Simulation summary

ordered CsAuZnTe1.5Se0.5 in Cm, No. 8 | DFT (r2SCAN) | computed Eg: 1.90 eV
AlPd2 in I4/mmm, No. 139 | hybrid DFT (HSE06) | computed Eg: 0.00 eV